{"compound": "orthorhombic Ti₃Sn", "method": "HISS", "V/N [Å^3/atom]": 17.4}
{"compound": "La₂Pt₂CuAuZn₄", "space_group": "No. 115", "method": "r²SCAN", "a-axis lattice constant [Å]": 4.168, "cell length c [Å]": 11.18, "calculated density [g/cm^3]": 10.18, "mean distance to the closest neighbouring atom [Å]": 2.685, "minimum first-shell distance around Cu [Å]": 2.542, "first-shell Cu bond distance (max.) [Å]": 2.542}